DFT results

isolated Be⁰–Br⁰ atom pair, lowest state found, classical two-body scattering using the repulsive portion of V(R), COM collision energy
functional: scalar-relativistic MP2
remark: not checked against measurements
diffusion cross section at 100 eV: 2.19 Å²
diffusion cross section at 300 eV: 1.11 Å²
diffusion cross section at 1000 eV: 0.475 Å²
diffusion cross section at 3000 eV: 0.181 Å²

LiMg2Tl (space group Fm-3m), r2SCAN-relaxed structure
functional: PBEsol
remark: the lattice has imaginary phonons at 295 K in one or more functionals
mean Fermi velocity v_F: 8.16 ×10⁵ m/s

dissociative electron capture by Pd(OAc)2 in the gas phase giving Pd(OAc) + OAc⁻
functional: ωB97M-V//ωB97X-D3(BJ)
remark: not checked against measurements
thermochemical onset at 0 K: 0.16 eV

gaseous CrI3, name: chromium triiodide
functional: ωB97X-D3(BJ)
harmonic frequency ω_2 (of 6 modes, lowest first): 46 cm⁻¹
harmonic frequency ω_3 (of 6 modes, lowest first): 46 cm⁻¹
harmonic frequency ω_4 (of 6 modes, lowest first): 165 cm⁻¹
harmonic frequency ω_5 (of 6 modes, lowest first): 352 cm⁻¹
harmonic frequency ω_6 (of 6 modes, lowest first): 352 cm⁻¹

benzaldehyde adsorbed on amorphous SiO2 with 4.1 OH per nm², coverage 0.69 per nm², intact
functional: r2SCAN+rVV10
remark: one small patch, and a learned potential made the glass; the surface is metastable, as it has a lower form; at best metastable, as a reacted form is lower in r2SCAN+rVV10
net charge of the adsorbed species by Bader partitioning: 0.08 e
adsorption-induced vacuum level shift: 0.10 eV

Al (space group Fm-3m), freestanding (111) thin film (t = 0.69 nm), 3-atomic-layer slab, ordered Cl adsorption on the top side at a coverage of 7.3 × 10¹⁴ atoms/cm², conduction along [10-1] at 300 K
functional: PBEsol on rescaled r2SCAN geometries
remark: not checked against measurements; partly reconstructed from the ideal cut; the adsorbed atoms are so close that they probably repel and overlap
G_ball/W: 13.6 G₀/nm
conductance per unit cross-section in the ballistic limit: 1.52 ×10¹⁵ S/m²
conductance per unit cross section relative to bulk in the ballistic limit: 1.04
conductivity ratio σ/σ_bulk assuming equal, constant relaxation times: 0.901
ballistic conductance relative to the clean film along the same crystal direction: 1.23

gas-phase dissociation SnMe(NH2)3 → Sn(NH2)3 + CH3
functional: B2GP-PLYP-D3(BJ)//ωB97X-D3(BJ)
remark: not checked against measurements
BDE(0 K): 2.73 eV

formation of Hacac* and Mo(acac)* from Mo(acac)2* and H* on Mo(321), Hacac: acetylacetone (enol), acac: acetylacetonate
functional: optB88-vdW//rev-vdW-DF2
remark: this method puts whole depositions too far uphill
ΔE_r (each adsorbed species calculated separately): 0.49 eV

SiGe (F-43m) with Sb replacing 1.56% of the Ge atoms (3.7×10²⁰ cm⁻³), neutral dopants arranged periodically in an ordered alloy, fixed undoped r2SCAN cell, without spin-orbit interaction
functional: TASK on r2SCAN geometries
remark: the same calculation in HSE06 missed its lab check
Fermi energy measured from the top of the valence band: 1.227 eV
electron optical effective mass: 0.322 m0
plasma energy E_p without background dielectric screening: 1.25 eV

CNC(CH2)NC adsorbed on Ru(0001) precovered with 3.9 CN per nm², 1.02 nm² cell
functional: r2SCAN+rVV10//rev-vdW-DF2
remark: the same calculation in rev-vdW-DF2 missed its lab check on clean surfaces; the layer rearranges into a higher form than its reference, and a lower one may exist
formation energy referenced to gas-phase CH4, NH3 and H2: 6.52 eV
change in adsorbate binding energy from the clean surface (positive = weakened, negative = strengthened): 0.68 eV

substitutional Ti at a lattice site 4.5 Å below the stepped Rh(211) surface
functional: rev-vdW-DF2
height h of Ti above the top atoms of the bare surface: -4.55 angstrom
off-centre displacement of the titanium atom: 0.01 angstrom
distance between Ti and the closest Rh atom: 2.66 angstrom
Bader charge on Ti: 1.38 e
largest atomic displacement in the host lattice: 0.04 angstrom

near-interfacial oxygen vacancy in the SiO2/Si(110) system, 5.5 Å deep in the a-SiO2 layer measured from interface 2, bonded to 2 Si
functional: HISS
remark: one site in one model; one charge is only metastable; not converged with the cell's size; the same calculation in HSE06 missed its lab check
+2/+1 CTL with respect to the VBM of Si: -0.12 eV
+2/0 CTL with respect to the VBM of Si: -0.64 eV

monoclinic ZrO2 (space group P21/c), Hg-for-Zr substitution (HgZr), M_tot = 0 μ_B at q = 0, M_tot = 1 μ_B at q = -1, metastable state at q = 0
functional: HSE06
remark: one charge is never the lowest (negative U)
offset ΔQ of the potential energy curve minima for charge states 0 and -1: 2.99 amu^½ Å
peak atomic displacement for the 0/-1 charge-state pair: 0.23 angstrom

isolated S⁰–Sr⁰ atom pair, lowest-energy state found, with respect to the isolated atoms
functional: scalar-relativistic CCSD(T)
remark: not checked against measurements
pair potential V(r) at r = 0.2 Å: 11183.9 eV
pair potential V(r) at r = 0.25 Å: 6854.8 eV
pair potential V(r) at r = 0.3 Å: 4468.8 eV
pair potential V(r) at r = 0.35 Å: 3084.6 eV
pair potential V(r) at r = 0.4 Å: 2231.0 eV
pair potential V(r) at r = 0.45 Å: 1638.8 eV

gas-phase dissociative ionization e⁻ + acnac → CH3NCCHC(O)CH3⁺ + CH3 + 2 e⁻, parent molecule: the neutral radical of the 4-methylamino-3-penten-2-onato ligand
functional: B2GP-PLYP-D3(BJ)//ωB97X-D3(BJ)
remark: not checked against measurements
thermochemical onset at 0 K: 9.47 eV

Si-Si bond cleavage in Si(OH)3-SiH3 (a cluster model of silicon) by F⁻ in aqueous solution, with 3 extra explicit water molecules and 1 M etchant, via an associative route
functional: B3LYP-D4/C-PCM
remark: this method missed its lab check
increase in Gibbs energy at 25 °C across the pair of points setting the barrier in ωB97M-V: 75.1 kJ mol⁻¹

HfBr4 on Si(100)-(2×1) where every dimer carries one OH on one atom and one H on the other, the OH always on the same side of the row, non-dissociative adsorption, θ = 0.85 nm⁻²
functional: RPBE-D3//r2SCAN+rVV10
remark: not checked against measurements
adsorption energy E_ads (negative = exothermic): -0.95 eV

the reaction MoO2Br2* → MoO2Br* + Br* on Si-terminated tetragonal MoSi2(112)
functional: harmonic transition-state theory on RPBE//rev-vdW-DF2
remark: the surface itself rearranges
log10 of the reverse rate coefficient in s⁻¹ per surface site at 300 °C, for unit coverages of the reacting species: -0.7

wurtzite CdSe, Sn-for-Cd substitution (SnCd)
functional: r2SCAN+rVV10
N_unpaired (q = +2): 0.0
N_unpaired (q = +1): 1
N_unpaired (q = 0): 0.0

P located at the Σ7 (321)[-111] symmetrical tilt grain boundary in body-centred cubic W, one solute per 0.94 nm² of boundary area
functional: r²SCAN
remark: this method missed its lab check
E_seg at the most favorable segregation site, relative to a substitutional site in bulk W (negative if bound): -2.62 eV

gaseous YMe2⁻, anion of: dimethylyttrium
functional: ωB97M-V//ωB97X-D3(BJ)
GS spin multiplicity: 1

*CH3NH2 → *CH3NH + *H on Al3Ta(110) (Al-terminated)
functional: optB88-vdW//rev-vdW-DF2
remark: the same calculation in rev-vdW-DF2 missed its lab check
intrinsic activation energy of the surface step, from the adsorbed reactant: 1.20 eV
E_a,app (from the gas-phase reactant): 0.10 eV

reaction Ni(CH2CHCH2)(Cp)* → Ni(CH2CHCH2)* + (Cp)* on Ni/Si-terminated NiSi(111)
functional: optB88-vdW//rev-vdW-DF2
remark: this method puts whole depositions too far uphill
ΔE_r (each adsorbed species calculated separately): -2.19 eV

surface reaction NH* + O* → OH* + N* on the Si-terminated Mo3Si(110) surface
functional: RPBE//rev-vdW-DF2
activation energy relative to the separately adsorbed reactants: 0.74 eV